First-principles data

A surface Zr atom (bonded to 8 O; 1.9 Å below the adsorbate-free surface's top heavy atom) beside reacted SiH2Cl2 (split into SiH2 (on O) and 2 × Cl (on Zr)) on hydroxylated (-111) surface of monoclinic ZrO2 with 4.5 bridging OH groups per nm² (at a coverage of 0.75/nm²) was studied in r2SCAN+rVV10 (remark: other products may be lower), where its shortest bond length Zr-O equals 2.06 Å and its longest bond length Zr-O equals 2.40 Å.